Within HSE06 hybrid DFT, the (11-20) surface of NiAs-type TiSe in P63/mmc (10.1 Å film) is found to have a workfunction of 3.72 eV.